First-principles data

hexagonal Re3BiO12 (#176) by r2SCAN+rVV10 -> density 6.35 g/cc, energy above the lowest-energy combination of other phases -64 meV atom⁻¹, E_coh 5.49 eV atom⁻¹